{"formula": "PdGe", "sg": "P2₁3", "xc": "SevenNet-0 (machine-learned potential)", "remark": "without LO-TO splitting", "highest phonon wavenumber at q = 0 (without LO–TO splitting) [cm⁻¹]": 228}
{"formula": "PbP₂O₆", "sg": "C2/m", "xc": "PBEsol+U", "computed lowest direct bandgap [eV]": 4.131}
{"formula": "Ti3HfCN3", "sg": "P4mm", "xc": "AM05", "remark": "doubtful: it includes the strain energy of another functional's geometry", "formation energy from the elements [eV per atom]": -1.60}
{"formula": "Ba₂TaO₄", "sg": "I4/mmm", "xc": "PBEsol", "volume [Å³ per atom]": 15.7}
{"formula": "Hf₂ThO₃I₆", "sg": "Cm", "xc": "HSE06+D3(BJ)", "electron effective mass m* [m_0]": 0.46}
{"formula": "Sr₃Al₂As₃P", "sg": "C2", "case": "+2.4% uniaxial strain along [100]", "xc": "PBEsol", "E_strain [meV/atom]": 3.553, "stress along the uniaxial loading direction (positive for tension) [GPa]": 1.811}
{"formula": "CsRb2KAu2Bi2", "sg": "Pm", "xc": "r2SCAN", "electron effective mass m* [m_0]": 0.27}
{"formula": "Ag₂ZnSiTe₄", "sg": "I-42m", "xc": "MACE-MPA-0 (machine-learned potential)", "volume [Å³ per atom]": 31.0}